DFT results

Formula  Case  Functional  Remark  Result
clean TiN(100)  reaction [I]* + Ru(EtCp)2 → EtCp* + [I]Ru(EtCp)* (Ru(EtCp)2 = bis(ethylcyclopentadienyl)ruthenium) at a full inhibitor layer of iodoethane (bound by EtI → C2H5* + I*; 1.7 per nm²), less one molecule per cell,, in-plane cell area 1.78 nm², pressure of the gas 10 Pa  transition-state theory on rev-vdW-DF2//r2SCAN+rVV10  not checked against measurements; with estimated vibrations  E_a(from adsorbed state, 250 °C) in the Arrhenius rate law 1.85 eV; log10[k(250 °C)/s⁻¹] for the adsorbed precursor state reacting -4.4; log10 of the rate constant of the reverse reaction in s⁻¹ at 250 °C 5.8; log10(forward TOF / s⁻¹) at 250 °C, without the back reaction -6.6
clean (110) facet of W  reaction Hf(OtBu)4 → C16H35HfO4* + H* (by C-H scission; Hf(OtBu)4 = tetrakis(tert-butoxo)hafnium) at a full inhibitor layer of butanethiol (bound by BuSH → C4H9S* + ½ H2; 6.1 per nm²), less one molecule per cell,, in-plane cell area 1.48 nm², pressure of the gas 10 Pa  transition-state theory on optB88-vdW//r2SCAN+rVV10  not checked against measurements; the reference layer relaxed to a lower form; with estimated vibrations  E_a(from adsorbed state, 250 °C) in the Arrhenius rate law 2.78 eV; log10[k(250 °C)/s⁻¹] for the adsorbed precursor state reacting -17.1; log10 of the rate constant of the reverse reaction in s⁻¹ at 250 °C 6.0; log10 γ (γ = reaction probability per collision) at 250 °C -26.1